rock-salt calcium sulfide; r2SCAN+rVV10; rigidity modulus 44 GPa; elastic modulus (E) 108 GPa
Sc3IrO [Cmcm], (010) surface plane; r²SCAN; workfunction 3.42 eV